[r2SCAN] Zr2InN [P63/mmc]: magnetic moment per atom = 0.00 μB/atom
[HSE06] BaSrY4O8 [Pmc21, orthorhombic]: magnetic moment per atom = 0.00 μB/atom
[PBE0] Sr2Ga6O11 [Pnnm]: magnetic moment per atom = 0.00 μB/atom
[r2SCAN] Dy9B5S21 [R3, rhombohedral] (remark: 4f moments left out): magnetic moment per atom = 0.00 μB/atom